formula & symmetry & method & result \\
\hline
MnRh2Pt & No. 123 & r2SCAN + spin-orbit coupling & orbital moments (spins along a, Mn) 0.027 μB; orbital moments (spins along a, Rh) -0.013 μB; orbital moments (spins along c, Mn) 0.028 μB; orbital moments (spins along c, Rh) -0.011 μB \\
La4IrPt2 & No. 12 & DFT (r2SCAN) & field gradient Vzz (Ir) -11.9 ×10²¹ V/m²; field gradient's asymmetry (Ir) 0.77; quadrupole coupling size (Ir) 234 MHz; highest NQR line (Ir) 128 MHz; field gradient Vzz (Pt) -13.7 ×10²¹ V/m²; field gradient's asymmetry (Pt) 0.24 \\
ordered W0.5Mo0.5Se0.5S1.5 & No. 156 & HSE06 + spin-orbit coupling & undoped Seebeck coefficient (c, 600 K) 1122 μV/K; undoped Seebeck coefficient (c, 900 K) 789 μV/K \\
Sc6Fe2Ge & No. 71 & r2SCAN + spin-orbit coupling & magnetic anisotropy constant 0.063 MJ/m³; magnetic anisotropy energy 0.036 meV per magnetic atom \\
Li2Sb & No. 190 & HSE06 + spin-orbit coupling & undoped Seebeck coefficient (c, 300 K) 2 μV/K \\
Mo3P & I-42m & DFT (r2SCAN) & least unscreened plasma energy over polarisations 2.43 eV; lowest plasmon 23.61 eV \\
VCo5Ga4 & No. 123 & r2SCAN + spin-orbit coupling & magnetic anisotropy constant 0.069 MJ/m³; magnetic anisotropy energy 0.010 meV per magnetic atom \\
Ba4RhIn & No. 15 & DFT (r2SCAN) & field gradient Vzz (Rh) -8.21 ×10²¹ V/m²; field gradient's asymmetry (Rh) 0.68; field gradient Vzz (In) -5.73 ×10²¹ V/m²; field gradient's asymmetry (In) 0.38; quadrupole coupling size (In) 107 MHz; highest NQR line (In) 17.6 MHz \\